Computed values

With LDA, we obtain for the (001) surface of USb [Fm-3m] (12.2 Å film) a WF of 4.32 eV.
Calculations on the (10-10) face of Mg4Rh2Ag3 [P-3m1] (d_slab = 7.7 Å) with PBEsol yield a WF of 3.97 eV.
Calculations on the (0001) surface of Mg3Au2Ag2 [R-3m] (6.7 Å film) with r²SCAN+SOC (remark: doubtful) yield a WF of 3.78 eV.
With r²SCAN, we obtain for the (10-10) face of C14 Laves phase Mg2Eu (d_slab = 16.2 Å) a WF of 2.88 eV.
Calculations on the neutral Sb vacancy (V_{Sb}) in a sheet of InSbSe3 (20-atom simulation cell) with mBEEF (remark: doubtful) yield a WF of 5.99 eV.
With r²SCAN, we obtain for the (001) face of δ-chromium metal (d_slab = 10.7 Å) a WF of 4.90 eV. When Cr (phase not stated) is measured, the work function is 4.5 eV (typical literature value).
With HSE06, we obtain for the (11-20) face of Mg2YCu2Ge2 [R-3m] (d_slab = 6.3 Å) (remark: doubtful: the cells may differ in a second way, such as a distortion that only some of them made, so their differences needn't come from the stated change) a WF of 4.25 eV.
Calculations on the (10-10) face of TaReSi [P-62m] (d_slab = 5.9 Å) with PBEsol yield a WF of 4.66 eV.
Calculations on the (0001) surface of Cu3Si [P63/mmc] (4.1 Å film) with PBEsol yield a WF of 4.74 eV.
Calculations on the (100) face of Mg2PtPd3 [Cmmm] (d_slab = 4.0 Å) with r²SCAN yield a WF of 4.52 eV.
Calculations on the (010) face of TiNbNi [Ima2] (d_slab = 9.1 Å) with optB88-vdW yield a WF of 3.25 eV.
With r²SCAN, we obtain for the (110) face of ScHfRhZn [P4mm] (d_slab = 4.6 Å) a WF of 3.85 eV.